Simulation summary

one Ne atom on free-standing monolayer 1H-WSe2 with two Se vacancies, one in each face and as close as they can be | r2SCAN+rVV10 (remark: bonds of the sheet break open; new bonds form within the sheet) | zero-point correction to the energy relative to the free gas (at the transition state for passing through) 0.027 eV
one molecule of CH4 on a pristine free-standing double layer of hexagonal SiO2 | r2SCAN+rVV10 | zero-point correction to the energy relative to the free gas (at the transition state for passing through) 0.163 eV